At the HSE06 at r2SCAN's lattice level, interstitial Si in silicon (charge state -1, C_2v symmetry) shows a length of the defect's shortest silicon–silicon bond in a supercell of 64 sites with one k-point of 2.266 Å.

At the r2SCAN+rVV10 level, a surface Si atom (bonded to Si and 4 Ti, and to Ta of the adsorbate; 0.1 Å below the adsorbate-free surface's top heavy atom; one of 2 alike) beside reacted TaCl5 (split into Cl4Ta (on Si and Ti) and Cl (on Ti)) on pristine C54 TiSi2(001) (coverage 0.64 × 10¹⁴ cm⁻²) (remark: the thin slab distorts; the surface is metastable, as it has a lower form; other products may be lower) shows a Si–Si bond length of 2.42 Å, a minimum bond distance r_min(Si–Ti) of 2.52 Å, a largest bond length d(Si–Ti) of 2.80 Å and a substrate–adsorbate bond distance d(Si–Ta) of 2.50 Å.